First-principles data

Crystal & Case & Method & Remark & Result \\
\hline
α-cristobalite SiO$_2$(101) with an initial single-silanol density of 4.9 nm⁻², following HF adsorption at 0.6 nm⁻² & reaction HF(g) → HF(surface, split or whole), 1.63 nm² supercell & RPA@PBEsol//r2SCAN+rVV10 & not checked against measurements & mean reaction energy (from zero up to this coverage) -0.92 eV \\
initially bare monoclinic ZrO$_2$ (-111) surface after exchanging 3.0 O nm⁻² for 2 Cl apiece & reaction O(surface) + Cl2(g) → 2 Cl(surface) + 1/2 O2(g), 1.33 nm² supercell & RPBE//r2SCAN+rVV10 & not checked against measurements & mean reaction energy (from zero up to this coverage) -0.28 eV \\
H-adsorbed Pt(111) (θ = 5.0 H/nm², initially adsorbate-free surface) & reaction 1/2 H2(g) → H(surface), 0.80 nm² supercell & r2SCAN+rVV10 & this method missed its lab check; r2SCAN+rVV10's magnetism here may be an artefact & mean reaction energy (from zero up to this coverage) -0.56 eV; mean reaction energy (from 3.7 per nm² up to this coverage) -0.54 eV \\
I-adsorbed Ir(111) (θ = 7.9 I/nm², initially adsorbate-free surface) & reaction I(g) → I(surface), 0.76 nm² supercell & rev-vdW-DF2//r2SCAN+rVV10 & r2SCAN+rVV10 missed its lab check & mean reaction energy (from zero up to this coverage) -2.41 eV \\